Task: estimate the PET-OMat-S (machine-learned potential) result for VCuNi [P-6m2] (remark: without LO-TO splitting).
Answer: highest zone-center phonon 258 cm-1

Task: estimate the HSE result for ordered Cd<sub>0.5</sub>Zn<sub>0.5</sub>Se<sub>0.25</sub>S<sub>0.75</sub> [C2] (remark: without LO-TO splitting).
Answer: highest zone-center phonon 303 cm-1

Q: What does MACE-MPA-0 (machine-learned potential) give for NbNiAg [P6<sub>3</sub>/mmc] (remark: without LO-TO splitting)?
A: The highest zone-center phonon is 221 cm-1.

Task: estimate the HSE result for cubic ZrC (+2% [111] uniaxial strain) (remark: without LO-TO splitting).
Answer: highest zone-center phonon 416 cm-1
In the lab, unstrained ZrC (Fm-3m) shows a zone-centre TO phonon of 13 THz, or 434 cm⁻¹ (zone-centre optical mode, TO and LO not distinguished).

Task: estimate the r²SCAN result for ordered Mg<sub>0.4</sub>Cd<sub>0.6</sub>S [R-3m] (remark: without LO-TO splitting).
Answer: highest zone-center phonon 361 cm-1

Q: What does GGA-PBEsol give for Cd<sub>3</sub>Hg<sub>3</sub>Se<sub>2</sub>S<sub>4</sub> [Cm] (remark: without LO-TO splitting)?
A: The highest zone-center phonon is 280 cm-1.

Task: estimate the PET-OMAD-S (machine-learned potential) result for WNbCu3Al3 [P4mm] (remark: without LO-TO splitting).
Answer: highest zone-center phonon 364 cm-1

Task: estimate the PET-OMAD-S (machine-learned potential) result for B<sub>2</sub>Al<sub>4</sub>AsSb<sub>5</sub> [P3m1] (+2.25% [0001]/[1-100] shear strain) (remark: without LO-TO splitting).
Answer: highest zone-center phonon 544 cm-1

Task: estimate the GGA-PBEsol result for Mg<sub>4</sub>PdIn [I422] (remark: without LO-TO splitting).
Answer: highest zone-center phonon 266 cm-1

Task: estimate the PET-MAD-S 1.6 (machine-learned potential) result for MgYZnGa [F-43m] (lattice fixed to that of MgYAuGa) (remark: without LO-TO splitting).
Answer: highest zone-center phonon 202 cm-1

Task: estimate the GGA-PBEsol result for lithium niobate-type ZnGeO<sub>3</sub> (remark: without LO-TO splitting).
Answer: highest zone-center phonon 714 cm-1

Q: What does r²SCAN give for PbBi<sub>2</sub>HfO<sub>6</sub> [R3] (remark: without LO-TO splitting)?
A: The highest zone-center phonon is 613 cm-1.

Q: What does r²SCAN give for Sr<sub>2</sub>CaSnTe<sub>2</sub>Se<sub>2</sub> [P2/m] (+3.6% [001]/[010] shear strain) (remark: without LO-TO splitting)?
A: The highest zone-center phonon is 215 cm-1.

Task: estimate the rVV10 result for ordered Hf<sub>0.75</sub>Zr<sub>0.25</sub>Se<sub>2</sub> [P-3m1] (at a pressure of 1 GPa) (remark: without LO-TO splitting).
Answer: highest zone-center phonon 252 cm-1

Q: What does HISS give for InYScAl [F-43m] (remark: without LO-TO splitting)?
A: The highest zone-center phonon is 237 cm-1.

Task: estimate the PET-OMat-S (machine-learned potential) result for In3Al2Sb3As2 [R3m] (at 1.5 GPa) (remark: without LO-TO splitting).
Answer: highest zone-center phonon 347 cm-1

Q: What does HSE give for Ba<sub>2</sub>Sn<sub>3</sub>O<sub>8</sub> [C2/m] ((001) plane strained biaxially by -0.75%) (remark: without LO-TO splitting)?
A: The highest zone-center phonon is 631 cm-1.

Task: estimate the PET-MAD-S 1.6 (machine-learned potential) result for PbMgSeTe [R3m] (remark: without LO-TO splitting).
Answer: highest zone-center phonon 204 cm-1

Q: What does r²SCAN give for GaAl4AsSb4 [R3m] (-1.5% biaxial strain in the (0001) plane) (remark: without LO-TO splitting)?
A: The highest zone-center phonon is 366 cm-1.

Q: What does SevenNet-0 (machine-learned potential) give for WFe<sub>3</sub>Si<sub>2</sub> [P4/mmm] (remark: doubtful: it relaxed to a cell whose proportions differ from the given one's by over 8%; without LO-TO splitting)?
A: The highest zone-center phonon is 368 cm-1.

Task: estimate the GGA-PBEsol result for Pb<sub>3</sub>MgSe<sub>2</sub>Te<sub>2</sub> [R3m] ((10-10) plane strained biaxially by +2%) (remark: without LO-TO splitting).
Answer: highest zone-center phonon 210 cm-1

Q: What does MACE-MPA-0 (machine-learned potential) give for SnB<sub>2</sub>ZrS<sub>3</sub>O<sub>3</sub> [P1] (remark: without LO-TO splitting)?
A: The highest zone-center phonon is 1203 cm-1.

Task: estimate the HSE result for VFe<sub>4</sub>AlSi<sub>2</sub> [R-3m] ((10-10) plane strained biaxially by -1.5%) (remark: without LO-TO splitting).
Answer: highest zone-center phonon 426 cm-1

Q: What does r²SCAN give for MgIr2Ga [P4/mmm] (+1.5% biaxial strain in the (100) plane, other dimensions held) (remark: without LO-TO splitting)?
A: The highest zone-center phonon is 345 cm-1.